DFT results

Within GGA-PBE, CdPbSe2 (space group P-4m2) (remark: without LO-TO splitting) is found to have a highest phonon wavenumber at q = 0 (without LO–TO splitting) of 152 cm⁻¹.

Sb2Se2Te (space group R-3m) was studied in PBE+D3 (remark: without LO-TO splitting), where its highest phonon wavenumber at q = 0 (without LO–TO splitting) equals 191 cm⁻¹.

Within rVV10, Bi2GeS7Sb2 (space group P3m1) (remark: without LO-TO splitting) is found to have a highest phonon wavenumber at q = 0 (without LO–TO splitting) of 263 cm⁻¹.

Within GGA-PBEsol, BaScGeH (space group P3m1) (on the lattice of BaAlGeH) (remark: without LO-TO splitting) is found to have a highest phonon wavenumber at q = 0 (without LO–TO splitting) of 1055 cm⁻¹.

Within optB88-vdW, STeW (space group R3m) (biaxial ε∥ = -0.5%, (0001) plane) (remark: without LO-TO splitting) is found to have a highest phonon wavenumber at q = 0 (without LO–TO splitting) of 384 cm⁻¹.

Within GGA-PBE, 4H hexagonal silver (remark: without LO-TO splitting) is found to have a highest phonon wavenumber at q = 0 (without LO–TO splitting) of 161 cm⁻¹.

Within GGA-PBEsol, a sheet of CdI2 (remark: without LO-TO splitting) is found to have a highest phonon wavenumber at q = 0 (without LO–TO splitting) of 148 cm⁻¹.

Within r2SCAN+D3(BJ), ordered In0.5Ga0.5S (space group P-6m2) (remark: without LO-TO splitting) is found to have a highest phonon wavenumber at q = 0 (without LO–TO splitting) of 351 cm⁻¹.

Within MACE-MPA-0 (machine-learned potential), MoP2V (space group Imm2) (remark: without LO-TO splitting) is found to have a highest phonon wavenumber at q = 0 (without LO–TO splitting) of 338 cm⁻¹.

Within PET-MAD-S 1.6 (machine-learned potential), HfN (space group Fm-3m) (on the lattice of TiN) (remark: without LO-TO splitting) is found to have a highest phonon wavenumber at q = 0 (without LO–TO splitting) of 676 cm⁻¹.

Within PBE+D3(BJ), SbScSe2Te (space group R3m) (remark: without LO-TO splitting) is found to have a highest phonon wavenumber at q = 0 (without LO–TO splitting) of 254 cm⁻¹.

ordered Sc0.75Ga0.25N (space group P4/mmm) was studied in PET-OMat-S (machine-learned potential) (remark: without LO-TO splitting), where its highest phonon wavenumber at q = 0 (without LO–TO splitting) equals 659 cm⁻¹.

Within DFT-LDA, δ-tungsten mononitride (space group P-6m2) (remark: without LO-TO splitting) is found to have a highest phonon wavenumber at q = 0 (without LO–TO splitting) of 495 cm⁻¹.

TiAl (titanium aluminide) (space group P-6m2) (biaxial ε∥ = +3%, (0001) plane) was studied in PET-OMat-S (machine-learned potential) (remark: without LO-TO splitting), where its highest phonon wavenumber at q = 0 (without LO–TO splitting) equals 335 cm⁻¹.

Within GFN1-xTB (tight binding), Si (silicon) (space group C2/m) (+1.6% equibiaxial strain in (001), other strain components zero) (remark: without LO-TO splitting) is found to have a highest phonon wavenumber at q = 0 (without LO–TO splitting) of 446 cm⁻¹. Experiment gives unstrained Si (diamond, Fd-3m) a highest zone-centre phonon of 520.2 cm⁻¹ (single crystal, 298 K, Raman scattering).

Within PET-OMAD-S (machine-learned potential), a sheet of YCl3 (remark: without LO-TO splitting) is found to have a highest phonon wavenumber at q = 0 (without LO–TO splitting) of 299 cm⁻¹.